First-principles data

| formula | system | method | remark | result |
|---|---|---|---|---|
| amorphous In-Zn oxide (In:Zn = 1:3) | O atom (neighbours Zn at 1.91 Å (which has 4 O), Zn at 2.06 Å (5 O), Zn at 2.08 Å (4 O), In at 2.15 Å (5 O)), defect-free, quenched sample 1, 1 eV broadening, energy scale calibrated to ZnO's measured peak | r2SCAN with a full core hole | such values missed their lab check; a learned potential made the glass | onset of the O K-edge absorption (where the cross-section reaches 0.25 Mb) 531.46 eV; centroid of the O K-edge absorption (over 528 to 548 eV) 538.54 eV; peak energy of the O K-edge absorption (1st of 3 peaks) 533.9 eV; peak energy of the O K-edge absorption (2nd of 3 peaks) 538.1 eV; peak energy of the O K-edge absorption (3rd of 3 peaks) 541.1 eV |
| clean (0001) facet of Ru | reaction Hf(NMe2)4 → Hf(NMe2)3* + NMe2* (Hf(NMe2)4 = tetrakis(dimethylamido)hafnium) at a full inhibitor layer of C6H6 (bound by C6H6 → C6H6*; 2.5 per nm²), less one molecule per cell,, 1.57 nm² periodic slab model | optB88-vdW//r2SCAN+rVV10 | not checked against measurements; the inhibitors move aside, over an unknown barrier | transition-state energy (relative to the separated reactants) -0.52 eV; activation barrier (from the adsorbed state) 0.43 eV; shift of the transition-state energy by the inhibitor (inhibited less uninhibited surface, each at its best site) 2.04 eV; reaction energy (from the separated reactants to the adsorbed products) -0.97 eV |
| the gas-phase dissociative electron attachment e⁻ + SiF2Br2 → SiFBr2 + F⁻ | - | ωB97M-V//ωB97X-D3(BJ) | not checked against measurements | thermochemical threshold energy at 0 K 3.30 eV |
| densified SiO2 glass | one N2 molecule, diffusion bottleneck of a single cell, in an Si7O7 ring, centered 1.93 Å from the closest atom of the guest-free glass, closest contact d(N–O) = 2.45 Å | r2SCAN+rVV10 | the glass is a bond-switching model | length of the hop over the barrier 7.0 Å; largest net move of an atom of the glass in the hop over the barrier 0.3 Å; barrier of that single hop from its shallower side (at coarser settings) 1.87 eV; barrier of that single hop from its deeper side (at coarser settings) 2.04 eV |
| splitting of the Ge-Ge bond by aqueous F⁻ in the GeH2F-GeH3 cluster representing germanium | with 3 extra water molecules treated explicitly, 1 mol L⁻¹ etchant, direct pathway involving no adduct | B3LYP-D4/C-PCM | this method missed its lab check; ωB97M-V's barriers for Ge and SiGe are far above those from measured etch rates | Gibbs energy rise at 25 °C (between the two points that set ωB97M-V's barrier) 143.3 kJ/mol |
| gas-phase dissociative ionization e⁻ + SiMe3F → SiMe2F + CH3⁺ + 2 e⁻ | - | ωB97M-V//ωB97X-D3(BJ) | not checked against measurements | thermochemical threshold energy at 0 K 13.86 eV |
| the reaction Ti(N(CH3)2)2* → Ti(N(CH3)2)* + N(CH3)2* on Si-terminated C49-TiSi2(021) (axes a < c < b) | - | r2SCAN+rVV10//rev-vdW-DF2 | the same calculation in rev-vdW-DF2 missed its lab check | activation barrier from the adsorbed reactant 0.38 eV |
| wurtzite ZnO with Cd on 41.7% of the cation sites | stress-free, one quasi-random Zn28Cd20O48 cell | hybrid DFT (HSE06) | the same calculation in r2SCAN+rVV10 missed its lab check | optical permittivity perpendicular to c 4.13; optical permittivity along c 4.20 |
| O_ad on the Si-terminated CoSi2(111) slab already bearing 5.4 SiCl adsorbates per nm² | periodic surface cell of 1.12 square nanometres | rev-vdW-DF2 | this method missed its lab check on clean surfaces | formation energy (against H2O(g) and H2(g)) -0.09 eV; change in adsorption energy from the clean surface (positive if weaker) 0.03 eV |
| wurtzite Al0.67Sc0.33N with 16.7% La on the cation sublattice | (0001) film, -2% biaxial strain, one Al24Sc16La8N48 SQS | r2SCAN+rVV10 | - | density 4.255 g/cm³; effective polar phonon frequency (perpendicular to c) 466 cm-1; effective polar phonon frequency (along c) 425 cm-1 |
| gas-phase dissociative ionization e⁻ + SiH3(SiMe3) → SiH3 + SiMe3⁺ + 2 e⁻ | - | CCSD(T)//ωB97X-D3(BJ) | not checked against measurements | thermochemical threshold energy at 0 K 9.60 eV |
| clean (110) facet of Mo | reaction [CH3O3S]* + Mo(CO)6 → [CH3O3S]Mo(CO)5* + CO at a full inhibitor layer of methanesulfonic acid (bound by MeSO3H → CH3SO3* + ½ H2; 5.9 per nm²), less one molecule per cell,, 1.54 nm² periodic slab, gas held at 10 Pa | transition-state theory on optB88-vdW//r2SCAN+rVV10 | not checked against measurements; the reference layer relaxed to a lower form; with estimated vibrations | Arrhenius activation energy of the reaction from the adsorbed state (250 °C) 0.98 eV; log10 of the rate constant of the reaction from the adsorbed state in s⁻¹ (250 °C) -0.5; log10 of the reverse rate constant in s⁻¹ (250 °C) 8.8; log10 of the reaction probability per collision (250 °C) -12.2 |